Simulation summary

| Crystal | Symmetry | System | Method | Remark | Result | experimental value |
|---|---|---|---|---|---|---|
| β-silicon nitride | - | +2.25% uniaxial strain along [0001], other dimensions held | non-SCC DFTB (tight binding) | - | energy relative to the unstrained cell 9.957 meV/atom; uniaxial stress, positive in tension 13.16 GPa | - |
| TlCaCl3 | Pm-3m | - | MACE-MPA-0 (machine-learned potential) | - | longitudinal speed of sound in a polycrystal 3.228 km/s; transverse speed of sound in a polycrystal 1.719 km/s; elastic Debye temperature 180.8 K | - |
| CN4Nb3Ta2 | Amm2 | - | DFT-PBEsol | - | density of states within about 0.2 eV of the Fermi level 0.328 states/eV per atom | - |
| O6ScSn2Ta | Pmm2 | - | revTPSS | - | calculated smallest direct gap 2.081 eV | - |
| hafnium ditelluride | P-3m1 | - | optB88-vdW | - | volume 31.6 Å³ per atom | - |
| HfMoO5 | Pmn21 | at 4 GPa | DFT-PBE | doubtful | hole mass (harmonic mean over directions) 3.457 m_e | - |
| Cl6CuK3Na | R-3m | - | hybrid DFT (HSE06) | - | largest spin moment on one atom 0.519 μB | - |
| ordered Cd0.5Zn0.5S | P-4m2 | - | DFT-PBE | without LO-TO splitting | highest zone-center phonon frequency 292 cm⁻¹ | - |
| hafnium silicate | C2/m | - | DFT-PBE | - | calculated band gap 4.91 eV | HfSiO4 (amorphous): band gap = 6.0 eV |
| Cd2HgTe3 | P3m1 | - | PBEsol+D3(BJ) | - | calculated smallest direct gap 0.414 eV | - |
| Li2Nb2O7Zn | I4/mmm | - | r2SCAN+rVV10 | - | formation energy -2.37 eV per atom | - |
| CrHf2MoN4 | P4mm | - | DFT-PBE | not the ground state | volume 10.8 Å³ per atom | - |